DFT (r2SCAN) gives Ir1 La1 Rh2 [#166] a width of the hyperbolic frequency range of 0.00 eV and an average interband ε₂ between 800 and 2500 nm of 57.

DFT (r2SCAN) predicts that Al4 Ca2 Cu1 Ga3 [#115] has a minimum Cu–Al interatomic distance of 2.52 Å, a minimum Ga–Al interatomic distance of 2.52 Å and a minimum Ca–Al interatomic distance of 3.21 Å.